DFT results

DFT-HSE06 run on Mg2BN2Br, (010) film, approximately 10 Å thick, with Ga on the outermost B sites finished: ionization potential = 5.7 eV
PET-OMat-S (machine-learned potential) run on Mg3La3IrPd2 (P-62m, No. 189) finished: formation energy = -0.6 eV/atom
SCAN run on Hf6PtTe2 (P31m, No. 157), neutral tellurium-on-hafnium antisite (11-fold site), supercell size: 27 atoms, reference: pure elements (remark: doubtful: it includes the strain energy of another functional's geometry) finished: formation energy = 1.2 eV
DFT-HSE06 run on V12Al3Ge (Pmmm, No. 47), substitutional zinc impurity at the aluminum site (site 2 of 2), 1/6 substitution finished: density of states within about 0.4 eV of the Fermi level = 0.746 states/eV per atom
DFT-r2SCAN run on VOF2 (Imm2, No. 44), sheet, 3-layer-thick film finished: electron affinity = 5.9 eV
PBEsol+DMFT run on MnIn2S2Se2 (Cm) finished: largest lasting moment of a d shell in the paramagnet = 4.349 μB, largest instantaneous moment of a d shell = 4.409 μB
HISS run on SrCaNi4Sn2 (P-6m2, No. 187) finished: density of states within about 0.4 eV of the Fermi level = 0.445 states/eV per atom
DFT (LDA) run on Zr2O (Pnnm), (110) surface, 11.4 Å film finished: work function = 3.6 eV